DFT results

reaction Mo((CH3)3CN)2Cl2* + B* → Mo((CH3)3CN)2Cl* + BCl* on Mo(110) by RPBE//rev-vdW-DF2 (remark: this method puts whole depositions too far uphill) => reaction energy (each species adsorbed separately) 0.32 eV
Ru (0001), bare, reaction Si(nPr)(OMe)3 → Si(nPr)(OMe)2* + OMe* (Si(nPr)(OMe)3 = trimethoxy(propyl)silane), 1.01 nm² cell by rev-vdW-DF2//r²SCAN+rVV10 (remark: not checked against measurements) => reaction energy (from the separated reactants to the adsorbed products, with the surface annealed) -1.93 eV